[r²SCAN+rVV10] glassy Ta2O5, reaction Ta-O + HF → Ta-F + H-O of one molecule with one Ta-O bond, encounter complex before reaction at one typical 1.84 Å bond, first shell of attacked Ta: 6 O, of departing O: 2 Ta, angle at O 145° (remark: a learned potential made the glass): net Bader charge of the tantalum atom under attack = 2.94 e, net atomic charge of the leaving O from Bader analysis = -1.19 e, QTAIM charge of the molecule's F atom = -0.79 e, atoms-in-molecules (AIM) net charge of the transferred hydrogen = 0.75 e
[r²SCAN+rVV10] amorphous Ta3N5, reaction Ta-N + H2O → Ta-OH + H-N of one molecule with one Ta-N bond, at one 2.17 Å bond picked as typical, with the attacked Ta bonded to 7 N, and the leaving N to 3 Ta at angles of 98° and 100° to the bond, in the product (remark: a learned potential made the glass; other bonds change too; the molecule falls apart with no barrier; the attacked bond doesn't fully break): net Bader charge of the tantalum atom under attack = 2.66 e, net atomic charge of the leaving N from Bader analysis = -1.47 e, QTAIM charge of the molecule's O atom = -1.30 e, atoms-in-molecules (AIM) net charge of the transferred hydrogen = 0.42 e